DFT results

| formula | space group | functional | result |
|---|---|---|---|
| La₂CoNi | Amm2 | r²SCAN | shear modulus of elasticity 15.6 GPa; Young's modulus of elasticity 41.5 GPa; Poisson's ratio σ 0.33; theoretical density 6.81 g/cc; K 38.8 GPa; universal anisotropy factor A_U 0.34 |
| Nb2V2W | Cmcm | r²SCAN | V_zz(W) -4.20 ×10²¹ V/m²; EFG asymmetry parameter η at the W site 0.87 |
| ScCo₂B₂C | I4/mmm | r²SCAN | shear modulus of elasticity 95.5 GPa; Young's modulus of elasticity 249 GPa; Poisson's ratio σ 0.30; theoretical density 5.46 g/cc; K 211 GPa; universal anisotropy factor A_U 0.66 |
| Y₃AuIn₃ | C2/m | r²SCAN | Fermi-level density of states g(E_F) in the presence of SOC 0.47 per eV per atom |
| Mn₄OF₆ | P4₂/nmc | r²SCAN+U | VB1–VB2 splitting in the spin channel of the VBM 0.05 eV |
| Y₅ScAs₆ | C2/m | r²SCAN | closest Sc–As contact distance 2.82 Å; closest Y–As contact distance 2.88 Å |
| Fr2NaAmCl6 | Fm-3m | r²SCAN+rVV10 | distance to the convex hull 0.0 meV per atom; theoretical density 4.85 g/cc; formation energy E_f calculated with spin–orbit coupling (SOC) -2.376 eV/atom |
| LaMnSi | P4/nmm | r²SCAN | electronic DOS at the Fermi energy 0.32 per eV per atom |